First-principles data

GeSiCSn (space group No. 156), (11-20) surface plane, d<sub>slab</sub> = 5.6 Å; PBE+D3(BJ) (remark: doubtful: it includes the strain energy of another functional's geometry); surface energy 1.16 J/m²
TiNbO4 (space group Cmmm), (010) surface, 6.7 Å film; LDA; surface energy 0.78 J/m²
Li2CdSiGe2 (space group R3m), (11-20) surface, 8.7 Å film; PBE; surface energy 0.41 J/m²
W<sub>2</sub>TaTi (space group No. 35), (010) surface plane, d<sub>slab</sub> = 6.8 Å; LDA; surface energy 3.01 J/m²
CsO<sub>3</sub>Cl (space group No. 31), (100) surface plane, d<sub>slab</sub> = 13.1 Å; r²SCAN (remark: doubtful: it includes the strain energy of another functional's geometry); surface energy 0.18 J/m²
Cu3Au-type Rh<sub>3</sub>Hf, (111) surface plane, d<sub>slab</sub> = 9.1 Å; PBE; surface energy 2.10 J/m²
phenacite-type Ge<sub>3</sub>N<sub>4</sub>, (0001) surface plane, d<sub>slab</sub> = 6.2 Å; PBEsol; surface energy 2.08 J/m²
perovskite ScGdO<sub>3</sub>, (100) surface plane, d<sub>slab</sub> = 11.5 Å; rigid-ion Morse (force field); surface energy 1.43 J/m²